{"compound": "Ag2Hg2P2Se5S3", "space_group": "P1, No. 1", "method": "PBEsol+D3(BJ)", "remark": "doubtful: it includes the strain energy of another functional's geometry", "ΔE_mix vs. Pc AgHgPS4 and Pc AgHgPSe4 [meV per atom]": 3.245}
{"compound": "Ag2Hg2P2Se7S", "space_group": "P1, No. 1", "method": "rMS-RPBEl", "remark": "doubtful: it includes the strain energy of another functional's geometry", "ΔE_mix vs. Pc AgHgPS4 and Pc AgHgPSe4 [meV per atom]": 1.555}